Simulation summary

Calculations on Co on an Al site at the Σ7 (321)[-111] symmetric tilt grain boundary of CsCl-structured RuAl (Al substitutional site, 1.3 Å off the boundary plane, 1 solute/1.00 nm²) with r²SCAN (remark: not checked against measurements) yield a segregation energy from a substitutional site in bulk RuAl (negative if bound) of -0.15 eV.
With r²SCAN, we obtain for substitutional Ni on Al sites at the RuAl(110)/TiN(111) interface (Ti-terminated TiN) (substitutional on Al (1.3 Å from the interface plane, one solute per 1.64 nm²), 13:21 commensurate cells, misorientation 11.3°, TiN strains 1.7% and -1.2%) (remark: not checked against measurements; an idealized interface, with no sites tried inside the TiN) a segregation energy from a substitutional site in bulk RuAl (negative if bound) of -0.31 eV.
With r²SCAN, we obtain for Mg substituting for Ru at the coincidence interface of RuAl(110) with O-terminated α-quartz SiO2(0001) (substituting on the most compressed Ru site, one solute atom per 1.26 nm², matched at 10:6 surface cells, rotated by 0°, SiO2 strained by 1.1% and -1%) (remark: not checked against measurements; an idealized interface, with no sites tried inside the SiO2; the partner has distorted; may not be fully relaxed; the host has moments that may be an artifact; the interface was relaxed in a higher electronic state) a segregation energy from a substitutional site in bulk RuAl (negative if bound) of -0.05 eV.